DFT results

With DFT-PBEsol, we obtain for the Ti-Cu-Pd compound Ti₃Cu₂Pd (P4/mmm, #123) (on the lattice of Ti3Ir2Pd) an electronic density of states near the Fermi level (within about 0.2 eV) of 1.440 states/eV per atom, a Drude plasma energy ħω_p averaged over directions of 4.523 eV, an in-plane Drude plasma frequency of 5.258 eV, a c-axis unscreened plasma energy of 2.465 eV, a ρ0λ averaged over transport directions of 7.524 10⁻¹⁶ Ω m² and a ρλ perpendicular to the c-axis of 5.641 10⁻¹⁶ Ω m².

Calculations on Mg3Hf2 (R-3m) with DFT (LDA) yield an electronic density of states near the Fermi level (within about 0.2 eV) of 0.620 states/eV per atom.

With HSE03, we obtain for RhNi2Al3 (P-3m1) an electronic density of states near the Fermi level (within about 0.2 eV) of 0.440 states/eV per atom.

Calculations on palladium sulfide (Pd₃S₂) (R32, #155) with HISS yield an electronic density of states near the Fermi level (within about 0.2 eV) of 0.278 states/eV per atom.

Calculations on ZrSi₂Ge (I4/mmm, #139) with HSEsol yield an electronic density of states near the Fermi level (within about 0.2 eV) of 0.455 states/eV per atom and a ⟨vF⟩ of 6.056 10⁵ m/s.

With DFT-r2SCAN, we obtain for the W-Pd-Ag compound WPd₂Ag (P4/mmm, #123) an electronic density of states near the Fermi level (within about 0.2 eV) of 0.457 states/eV per atom and a ⟨vF⟩ of 5.739 10⁵ m/s.

Calculations on the Ir-Cu compound IrCu₃ (Pmmm, #47) with OFR2 yield an electronic density of states near the Fermi level (within about 0.2 eV) of 0.720 states/eV per atom and a ⟨vF⟩ of 4.369 10⁵ m/s.

With DFT (LDA), we obtain for TiNb₂Si₂C₅ (R3m, #160) (on the lattice of HfNb2Si2C5) an electronic density of states near the Fermi level (within about 0.2 eV) of 0.424 states/eV per atom.

Calculations on the Pd-Au-Zn compound Pd₂Au₂Zn (I4/mmm, #139) with HISS yield an electronic density of states near the Fermi level (within about 0.2 eV) of 0.197 states/eV per atom, a Hill-averaged shear modulus GH of 40.80 GPa, an aggregate Young's modulus Y (VRH) of 112.3 GPa, a stiffness matrix element C11 of 189.3 GPa, a stiffness matrix element C12 of 119.2 GPa and a stiffness matrix element C13 of 142.7 GPa.

Calculations on CuGaSe2 (P3m1) with DFT-HSE06 yield an electronic density of states near the Fermi level (within about 0.2 eV) of 0.063 states/eV per atom.

Calculations on the Cu-Co compound Cu₈Co (I4/mmm, #139) (on the lattice of Cu8Al) with DFT-HSE06 yield an electronic density of states near the Fermi level (within about 0.2 eV) of 0.260 states/eV per atom, a spin polarization ratio near the Fermi energy of -7.68 % and a largest single-site spin moment (m_max) of 2.005 μ_B.

With PBEsol+D3(BJ), we obtain for InB₃Sb₂As₂ (Amm2, #38) (-4.5% biaxial strain in the (001) plane, other dimensions held) an electronic density of states near the Fermi level (within about 0.2 eV) of 0.187 states/eV per atom.

Calculations on InMnP (P4/nmm) with r2SCAN+rVV10 yield an electronic density of states near the Fermi level (within about 0.2 eV) of 0.888 states/eV per atom.

Calculations on In2Ga3P2Sb3 (R3m) (on the lattice of In2Ga3P2As3) with DFT-PBEsol yield an electronic density of states near the Fermi level (within about 0.2 eV) of 0.095 states/eV per atom.

Calculations on zirconium zinc nitride (Zr₂ZnN) (R3̄m, #166) with DFT-HSE06 yield an electronic density of states near the Fermi level (within about 0.2 eV) of 0.369 states/eV per atom, a ⟨vF⟩ of 4.849 10⁵ m/s, a Hill-averaged shear modulus GH of 81.94 GPa, an aggregate Young's modulus Y (VRH) of 203.9 GPa, a stiffness matrix element C11 of 288.6 GPa and a stiffness matrix element C12 of 66.73 GPa.

Calculations on zinc silicide (Zn₃Si) (Cmmm, #65) with DFT-r2SCAN yield an electronic density of states near the Fermi level (within about 0.2 eV) of 0.261 states/eV per atom, a ⟨vF⟩ of 13.91 10⁵ m/s, a Drude plasma energy ħω_p averaged over directions of 11.34 eV and a ρ0λ averaged over transport directions of 6.260 10⁻¹⁶ Ω m².

Calculations on MnP-type NiSi (-1% biaxial strain in the (100) plane) with DFT-r2SCAN yield an electronic density of states near the Fermi level (within about 0.2 eV) of 0.232 states/eV per atom, an energy relative to the unstrained structure of 2.315 meV atom⁻¹ and an average in-plane normal stress (+ tensile, − compressive) of -3.273 GPa.

With DFT-HSE06, we obtain for scandium rhodium platinum boride (ScRh₂PtB) (P4/mmm, #123) (on the lattice of ScRh2NiB) an electronic density of states near the Fermi level (within about 0.2 eV) of 0.038 states/eV per atom.

Calculations on InZrCu4 (F-43m) with vdW-DF2 yield an electronic density of states near the Fermi level (within about 0.2 eV) of 0.650 states/eV per atom.

With BLYP, we obtain for hafnium gallium nitride (Hf₂GaN) (P6₃/mmc, #194) an electronic density of states near the Fermi level (within about 0.2 eV) of 0.295 states/eV per atom.

With MS0, we obtain for mercury lead sulfide (HgPbS) (P3m1, #156) (on the lattice of HgSnS) an electronic density of states near the Fermi level (within about 0.2 eV) of 0.053 states/eV per atom.

With DFT (LDA), we obtain for ScCu3 (Fm-3m) (on the lattice of ScZn3) an electronic density of states near the Fermi level (within about 0.2 eV) of 0.670 states/eV per atom and a ⟨vF⟩ of 5.049 10⁵ m/s.

Calculations on Y2RuP (Amm2) with DFT-HSE06 yield an electronic density of states near the Fermi level (within about 0.2 eV) of 0.418 states/eV per atom and a ⟨vF⟩ of 4.061 10⁵ m/s.

With DFT-HSE06, we obtain for CuAl2-type Ta₂Ni (-1% biaxial strain in the (100) plane) an electronic density of states near the Fermi level (within about 0.2 eV) of 0.689 states/eV per atom, an energy relative to the unstrained structure of 3.410 meV atom⁻¹ and an average in-plane normal stress (+ tensile, − compressive) of -3.692 GPa.